Computed values

crystal, system, theory, remark, ¹¹⁵In quadrupole coupling C_Q (eQV_zz/h) [MHz], η (EFG)
a-In-Zn-O (cation ratio In:Zn = 2:1), "In atom (bonded to 5 O; 3.95 Å from the defect) at an O vacancy holding one H (charge +1; as H on metal; the missing O was bonded to 3 In and 1 Zn; nearest metals Zn at 2.0 Å, In at 2.1 Å, In at 2.2 Å, In at 2.8 Å and In at 3.5 Å)", r2SCAN, "such values missed their lab check, which had only other elements; a learned potential made the glass", 178, 0.40